Simulation summary

Q: What does r²SCAN give for trigonal barium tantalum gallium silicate (Ba₃Ga₃TaSi₂O₁₄) (P321)?
A: The root-mean-square displacement of Ba along one axis at 298 K is 0.085 Å, the root-mean-square displacement of Ga along one axis at 298 K is 0.072 Å, the root-mean-square displacement of Ta along one axis at 298 K is 0.069 Å, the root-mean-square displacement of Si along one axis at 298 K is 0.071 Å and the root-mean-square displacement of O along one axis at 298 K is 0.097 Å.

Q: What does HSE06 with spin–orbit coupling give for hole transport in hexagonal dirubidium disulfide (Rb₂S₂) (P-62m)?
A: The peak thermoelectric power factor per relaxation time at room temperature is 16 ×10¹⁰ W/(m K² s), the peak thermoelectric power factor per relaxation time at 600 K is 22 ×10¹⁰ W/(m K² s) and the peak thermoelectric power factor per relaxation time at 900 K is 22 ×10¹⁰ W/(m K² s).

Task: estimate the r²SCAN result for tetragonal GaCaN (P4/nmm).
Answer: a-axis plasma energy 5.0 eV and c-axis plasma frequency 1.9 eV

Task: estimate the r2SCAN with spin–orbit coupling result for electron carriers in rhombohedral Zr₄YLa₃O₁₄ (R-3m).
Answer: absolute Seebeck coefficient S(T = 300 K) at doping level N = 1e+18 cm⁻³ -484 μV/K, absolute Seebeck coefficient S(T = 300 K) at doping level N = 1e+19 cm⁻³ -289 μV/K, absolute Seebeck coefficient S(T = 300 K) at doping level N = 1e+20 cm⁻³ -118 μV/K and absolute Seebeck coefficient S(T = 300 K) at doping level N = 1e+21 cm⁻³ -26 μV/K

Task: estimate the r2SCAN+U result for triclinic SrZnMnP₂O₈ (P-1) (T/K = 600).
Answer: frequency at 50% cumulative lattice thermal conductivity for 100 nm grains 57 cm^-1 and frequency at 90% cumulative lattice thermal conductivity for 100 nm grains 202 cm^-1

Task: estimate the r²SCAN result for orthorhombic Tm₂BaO₄ (Pnma) (T/K = 300).
Answer: median mean free path (MFP) of heat-conducting phonons 43 nm, median velocity of the phonons responsible for heat conduction 2.5 km/s and median lifetime of heat-carrying phonons 15 ps

Q: What does HSE06 with spin–orbit coupling give for electrons in In2AlAsSe3 (Cm)?
A: The absolute Seebeck coefficient S(T = 600 K) at doping level N = 1e+18 cm⁻³ is -349 μV/K, the absolute Seebeck coefficient S(T = 600 K) at doping level N = 1e+19 cm⁻³ is -167 μV/K and the absolute Seebeck coefficient S(T = 600 K) at doping level N = 1e+20 cm⁻³ is -60 μV/K.

Task: estimate the HSE06 with spin–orbit coupling result for electron carriers in monoclinic Ta₂La₂O₇F₂ (C2/m).
Answer: absolute Seebeck coefficient S(T = 600 K) at doping level N = 1e+18 cm⁻³ -739 μV/K, absolute Seebeck coefficient S(T = 600 K) at doping level N = 1e+19 cm⁻³ -540 μV/K, absolute Seebeck coefficient S(T = 600 K) at doping level N = 1e+20 cm⁻³ -343 μV/K and absolute Seebeck coefficient S(T = 600 K) at doping level N = 1e+21 cm⁻³ -143 μV/K

Task: estimate the r2SCAN+rVV10 result for monoclinic MgGeF₄ (C2) (T/K = 300).
Answer: median mean free path (MFP) of heat-conducting phonons 13 nm, median velocity of the phonons responsible for heat conduction 2.0 km/s and median lifetime of heat-carrying phonons 6.5 ps

Q: What does r²SCAN give for cubic BiRhHf (F-43m)?
A: The highest longitudinal-optic (LO) polar mode frequency is 213 cm^-1.

Task: estimate the r2SCAN+U and HSE06 result for triclinic Dy₂CoS₂O₁₄Te₂ (P-1).
Answer: highest longitudinal-optic (LO) polar mode frequency 1228 cm^-1

Q: What does r²SCAN give for BaAuSeF (Cmme)?
A: The strongest IR peak position is 195 cm^-1, the I_IR of the strongest band is 218 km/mol, the total IR intensity is 806 km/mol and the highest longitudinal-optic (LO) polar mode frequency is 318 cm^-1.

Q: What does r2SCAN with spin–orbit coupling give for electron carriers in tetragonal germanium(II) sulfide (GeS) (P4/nmm) (remark: The undoped crystal's own electrons and holes change the coefficient by 10 μV/K or more up to 10¹⁹ per cm³ at 900 K, and the second set's often at heavier doping and lower temperature too. Those values hang on the gap, and on giving electrons and holes the same relaxation time. r2SCAN usually makes a gap too narrow. HSE06 gives these bands a gap of 1.13 eV)?
A: The absolute Seebeck coefficient S(T = 300 K) at doping level N = 1e+18 cm⁻³ is -501 μV/K, the absolute Seebeck coefficient S(T = 300 K) at doping level N = 1e+19 cm⁻³ is -312 μV/K, the absolute Seebeck coefficient S(T = 300 K) at doping level N = 1e+20 cm⁻³ is -184 μV/K and the absolute Seebeck coefficient S(T = 300 K) at doping level N = 1e+21 cm⁻³ is -83 μV/K.

Q: What does r²SCAN give for BaLu2S4 (Pnma)?
A: The lattice vibrational free energy at 50 K is 32 meV atom⁻¹, the lattice vibrational free energy at 100 K is 28 meV atom⁻¹, the lattice vibrational free energy at 200 K is 9 meV atom⁻¹, the lattice vibrational free energy at 298 K is -21 meV atom⁻¹, the lattice vibrational free energy at 600 K is -156 meV atom⁻¹ and the lattice vibrational free energy at 1000 K is -393 meV atom⁻¹.

Q: What does r2SCAN with spin–orbit coupling give for electron carriers in monoclinic BiAgO₂ (P2₁/m)?
A: The absolute Seebeck coefficient S(T = 600 K) at doping level N = 1e+18 cm⁻³ is -497 μV/K, the absolute Seebeck coefficient S(T = 600 K) at doping level N = 1e+19 cm⁻³ is -301 μV/K and the absolute Seebeck coefficient S(T = 600 K) at doping level N = 1e+20 cm⁻³ is -128 μV/K.

Task: estimate the r2SCAN+rVV10 and r2SCAN result for monoclinic GaZnAgSe₃ (Cm).
Answer: strongest IR peak position 204 cm^-1, I_IR of the strongest band 215 km/mol, total IR intensity 997 km/mol and highest longitudinal-optic (LO) polar mode frequency 289 cm^-1